Simulation summary

HSE12 run on CaBiO₂I(110) surface (Cmcm), 10.5 Å film finished: calculated band-gap energy = 4.4 eV
r²SCAN+D3(BJ) run on CaZn₃Al (I4mm) finished: calculated band-gap energy = 0.0 eV
HSE06 hybrid DFT run on Pt₃Ag₂(0001) surface (P3̄m1), 11.8 Å film finished: calculated band-gap energy = 0.0 eV
vdW-DF-C09 run on Pb₆Se₅Te (P3̄m1) finished: calculated band-gap energy = 0.5 eV
r2SCAN meta-GGA run on InCrO₃(101̄1) surface (R3̄), 8.6 Å film finished: calculated band-gap energy = 0.5 eV
HSE06 hybrid DFT run on RuP₃(001) surface (P1̄), 10.9 Å film finished: calculated band-gap energy = 0.0 eV
r2SCAN meta-GGA run on Y2Cu2Ga (C2/c), (100) surface, 9.1 Å film finished: calculated band-gap energy = 0.0 eV
HSE06@PBE run on K2SnI6 (P21/c) finished: calculated band-gap energy = 1.6 eV
HISS run on NbW₂Mo(010) surface (Immm), 6.7 Å film finished: calculated band-gap energy = 0.0 eV
HSE06 hybrid DFT run on ordered Sr₀.₅Ca₀.₅O₃ (C2) finished: calculated band-gap energy = 4.7 eV
HSE06 hybrid DFT run on ZrNiSi₂(001) surface (Cmcm), 9.6 Å film finished: calculated band-gap energy = 0.0 eV
DD-RSH-CAM run on KNaO (Cmmm) finished: calculated band-gap energy = 3.3 eV
HSE12 run on PdGeS₃ (Cmc2₁), two-dimensional crystal, 3 layers (remark: doubtful: the cell may not be fully relaxed) finished: calculated band-gap energy = 2.1 eV
HSE03 run on Sn₂NiF₆(101̄0) surface (P3̄), 10.1 Å film finished: calculated band-gap energy = 4.0 eV
OFR2 run on Cs2PbCl6 (P-3m1) finished: calculated band-gap energy = 1.6 eV
mBEEF run on PtAuGa₂ (Pmc2₁) finished: calculated band-gap energy = 0.0 eV
HSEsol run on Sc₅SiSe₄(100) surface (I4/m), 8.6 Å film finished: calculated band-gap energy = 0.0 eV
DFT (PBEsol) run on W2Al5 (P4/mbm), (100) surface, 13.7 Å film finished: calculated band-gap energy = 0.0 eV
HSE06 hybrid DFT run on HfAsP (P4/nmm) finished: calculated band-gap energy = 0.0 eV
MS1 run on Rb₂OsO₄(101) surface (I4̄2m), 15.2 Å film finished: calculated band-gap energy = 1.2 eV
DFT (PBEsol) run on CaPtAl3 (Fmm2) finished: calculated band-gap energy = 0.0 eV
HSE06 hybrid DFT run on NbCo (P63/mmc), (10-10) surface, 8.6 Å film finished: calculated band-gap energy = 0.0 eV
HSE03 run on Zr₅NbC₅ (C2/m) finished: calculated band-gap energy = 0.0 eV
HSE06@PBE run on 2H-SnS₂ (P3̄m1) finished: calculated band-gap energy = 2.3 eV [experimental value: band gap = 2.31 eV]